Calculations on GeSi4C5 [I-4m2, tetragonal] (under uniaxial strain of -2.4% in the [110] direction) with WC (remark: doubtful: it includes the strain energy of another functional's geometry) yield a strain energy of 6.683 meV per atom.
Calculations on MoVSSe3 [P3m1, trigonal] with PBE yield a mean density of states in a window of roughly ±0.2 eV centred on EF of 0.328 states/eV per atom, a spin polarisation near the Fermi level of -42.00 % and a highest spin moment of any atom of 0.677 Bohr magnetons.